crystal	space group	method	hyperbolic bandwidth [eV]	average interband contribution to Im(ε) in the 800–2500 nm range
tetragonal LaMgCuGa2	I-4m2	r2SCAN meta-GGA	0.00	25